SeTi2 (space group P4/nmm, no. 129), fixed Zr2Se cell
functional: optB88-vdW
DOS within ~0.2 eV of EF: 0.609 states/eV per atom

AgInSeSnTe3 (space group P1, no. 1)
functional: HSE06 hybrid DFT
unit cell dimension a: 6.228 Å
b-axis length: 6.280 Å
cell parameter along the c axis: 7.424 Å
ρ: 5.639 g/cm3
mean nearest-neighbour distance: 2.683 Å

In4As2NP (space group Cm)
functional: HSE06 hybrid DFT
mean atomic volume: 24 A^3/atom

Si3SrZn (space group I4mm, no. 107)
functional: DFT (PBEsol)
formation enthalpy: -0.2 eV atom⁻¹